Simulation summary

crystal, system, functional, remark, configuration coordinate displacement ΔQ for the +1/0 transition [amu^½ Å], maximum atomic displacement between charge states +1 and 0 [Å]
monoclinic HfO2, "interstitial titanium (Ti_i), net spin 1 μB at charge +1 and 0 μB at charge 0", r2SCAN, the spin is unsure, 2.14, 0.12